Calculated properties

ZnSTe (Te content 87.5%)/MgS on a (110) ZnSe0.746Te0.254 substrate | HSE06+SOC | electron barrier from the first layer into the second: -0.169 eV | hole barrier from the first layer into the second: 2.61 eV | calculated first layer's gap: 1.85 eV | calculated second layer's gap: 4.29 eV
GaAsSb (Sb content 75%)/InAlAs (In content 6.25%) on a (001) In0.275Al0.725As substrate | HSE06+SOC | electron barrier from the first layer into the second: -0.108 eV | hole barrier from the first layer into the second: 1.25 eV | calculated first layer's gap: 0.696 eV | calculated second layer's gap: 1.84 eV
In0.3125Ga0.6875As0.375Sb0.625/In0.25Al0.75As0.25Sb0.75 on a (001) InAs substrate | HSE06+SOC | electron barrier from the first layer into the second: 0.892 eV | hole barrier from the first layer into the second: 0.260 eV | calculated first layer's gap: 0.308 eV | calculated second layer's gap: 1.46 eV
In0.375Ga0.625As0.8125Sb0.1875/Al0.5625Ga0.4375As0.375Sb0.625 on InP(001) | HSE06+SOC | electron barrier from the first layer into the second: 0.948 eV | hole barrier from the first layer into the second: -0.0837 eV | calculated first layer's gap: 0.505 eV | calculated second layer's gap: 1.37 eV
In0.3125Ga0.6875As0.125Sb0.875/In0.4375Al0.25Ga0.3125As0.875Sb0.125 on GaSb(001) | HSE06+SOC | electron barrier from the first layer into the second: -0.314 eV | hole barrier from the first layer into the second: 0.445 eV | calculated first layer's gap: 0.333 eV | calculated second layer's gap: 0.464 eV
In0.0625Ga0.9375As0.5625Sb0.4375/InAlAs (In content 56.25%) on a (001) InP substrate | HSE06+SOC | electron barrier from the first layer into the second: 0.0345 eV | hole barrier from the first layer into the second: 0.610 eV | calculated first layer's gap: 0.648 eV | calculated second layer's gap: 1.29 eV
In0.125Ga0.875As0.125Sb0.875/AlAsSb (Sb content 81.25%) on a (001) GaSb substrate | HSE06+SOC | electron barrier from the first layer into the second: 0.534 eV | hole barrier from the first layer into the second: 0.503 eV | calculated first layer's gap: 0.404 eV | calculated second layer's gap: 1.44 eV
GaAs0.25Sb0.75/AlAs on In0.3125Ga0.6875As(001) | HSE06+SOC | electron barrier from the first layer into the second: -0.167 eV | hole barrier from the first layer into the second: 1.27 eV | calculated first layer's gap: 0.692 eV | calculated second layer's gap: 1.80 eV
Ge/InGaP (In content 31.25%) on a (110) Ge substrate | HSE06+SOC (remark: this method failed a lab check: barrier for electrons) | electron barrier from the first layer into the second: 0.244 eV
CaSnO3/PbTiO3 on Sr0.5Ca0.5HfO3(001) | a dielectric-dependent hybrid+SOC (remark: this method failed a lab check: barrier for electrons) | electron barrier from the first layer into the second: -0.431 eV
ZnCdSe (Zn content 12.5%)/MgSeTe (Te content 25%) on a (001) Zn0.125Cd0.875Se substrate | HSE06+SOC | electron barrier from the first layer into the second: 1.22 eV | hole barrier from the first layer into the second: 0.272 eV | calculated first layer's gap: 1.45 eV | calculated second layer's gap: 2.94 eV
In0.8125Ga0.1875As/In0.5625Al0.1875Ga0.25As0.8125Sb0.1875 on In0.75Al0.25As(001) | HSE06+SOC | electron barrier from the first layer into the second: 0.326 eV | hole barrier from the first layer into the second: -0.0724 eV | calculated first layer's gap: 0.406 eV | calculated second layer's gap: 0.660 eV
ZnCdSe (Zn content 62.5%)/MgSSe (Se content 12.5%) on a (001) Zn0.75Cd0.25Se substrate | HSE06+SOC | electron barrier from the first layer into the second: 0.942 eV | hole barrier from the first layer into the second: 1.38 eV | calculated first layer's gap: 1.84 eV | calculated second layer's gap: 4.16 eV
ZnSe/AlP on a (110) GaAs0.75P0.25 substrate | HSE06+SOC (remark: this method failed a lab check: barrier for electrons) | electron barrier from the first layer into the second: -0.183 eV
ZnMgSe (Zn content 93.75%)/AlP on a (110) GaAs0.4375P0.5625 substrate | HSE06+SOC (remark: this method failed a lab check: barrier for electrons) | electron barrier from the first layer into the second: -0.228 eV
AlGaN (Al content 62.5%)/AlGaN (Al content 75%) on a (0001) GaN substrate | HSE06+SOC | electron barrier from the first layer into the second: 0.173 eV | calculated first layer's gap: 4.31 eV | calculated second layer's gap: 4.54 eV